Crystal	Symmetry	Theory	Remark	Result
Mg2CoTa2O8	C2/c	Boltzmann equation in r2SCAN+U	without scattering by spins	ratio of the best direction's lattice thermal conductivity to the worst's at 300 K by the Boltzmann equation in r2SCAN+U 1.38; lattice thermal conductivity in its worst direction at 300 K by the Boltzmann equation in r2SCAN+U 4.39 W/(m K); mean lattice thermal conductivity in r2SCAN+U at 300 K 4.98 W/(m K)
monoclinic Ca2Mn3O8	C2/m	Boltzmann equation in r2SCAN+U	without scattering by spins	ratio of the best direction's lattice thermal conductivity to the worst's at 300 K by the Boltzmann equation in r2SCAN+U 1.70; lattice thermal conductivity in its worst direction at 300 K by the Boltzmann equation in r2SCAN+U 12.48 W/(m K); mean lattice thermal conductivity at 300 K by the Boltzmann equation in r2SCAN+U 17.46 W/(m K); mean lattice thermal conductivity in r2SCAN+U at 300 K in grains of 20 nm 5.6 W/(m K)